DFT results

| Crystal | System | Theory | Remark | E_B(Ir 4f7/2) (E_F = 0, calibrated to one experimental line) [eV] | Ir 4f7/2 chemical shift referenced to the substrate's own Ir 4f7/2 line [eV] | Initial-state term of ΔE_B(Ir 4f7/2) relative to the substrate line [eV] | Ir 4f7/2 XPS shift due to final-state effects, measured from the substrate's own peak [eV] |
|---|---|---|---|---|---|---|---|
| pristine Ir(111) | surface Ir atom (bonded to 9 Ir, and to C and Ir of the adsorbate; 0.3 Å above the adsorbate-free surface's top heavy atom) beside intact adsorbed (1,3-cyclohexadiene)(methylcyclopentadienyl)iridium, θ = 0.98 nm⁻² | r2SCAN ΔSCF on r2SCAN+rVV10 geometries | its lab check passed, but had no case like this; partly dissociated, with a bond stretched by over 18% | 60.46 | -0.35 | -0.49 | 0.14 |